| Crystal | Space group | System | Method | Density of states within about 0.4 eV of the Fermi level [states/eV per atom] |
|---|---|---|---|---|
| orthorhombic CdCu₂GeS₂Te₂ | No. 40 | (100) plane strained biaxially by +2.4%, remaining dimensions unchanged | vdW-DF2 | 0.201 |